lithium indium arsenide LiInAs [No. 164] by PET-MAD-S 1.6 (machine-learned potential) → formation energy -0.6 eV per atom
CaH4Se2Br2 [No. 12] by r2SCAN → formation energy -0.8 eV per atom
intermetallic VMnGa2 [No. 216] by PBEsol → formation energy 0.0 eV per atom
Ga2STe2 [I41md] by PBEsol → formation energy -0.3 eV per atom
Sb2O2Se [No. 139] by optB88-vdW → formation energy -1.0 eV per atom
Pb2CuO2F2 [No. 139] by HSE06 → formation energy -1.4 eV per atom
intermetallic ZrCu2Ga [No. 225] by WC → formation energy -0.3 eV per atom
Sr2Y2AgAuSe2Te4 [No. 38] by vdW-DF3-opt1 → formation energy -1.4 eV per atom
intermetallic W2IrRu [No. 65] by PET-MAD-S 1.6 (machine-learned potential) → formation energy -0.1 eV per atom
scandium gallium phosphide Sc2GaP [No. 63] by PBEsol → formation energy -1.1 eV per atom
Mn2N (dimanganese nitride) [No. 58] by PET-OMat-S (machine-learned potential) → formation energy -0.4 eV per atom
intermetallic Mg2Pd3Ga [No. 164] by PET-OMAD-S (machine-learned potential) → formation energy -0.7 eV per atom